TiScN<sub>2</sub> [#123], (100) slab, half a plane of ScN termination above TiN
functional: DFT (r2SCAN)
tensile surface stress averaged over directions: 1.0 N/m

face-centered cubic lanthanum metal, (111) slab, La termination above La
functional: DFT (r2SCAN)
tensile surface stress averaged over directions: 0.6 N/m

AgOCN [P21/m], (10-1) surface, ending in O over C
functional: r2SCAN+rVV10
tensile surface stress averaged over directions: 0.2 N/m

Ag2HgGeS4 [I-42m], (001) surface, ending in half a plane of Ag over 2 S
functional: DFT (r2SCAN)
tensile surface stress averaged over directions: 0.0 N/m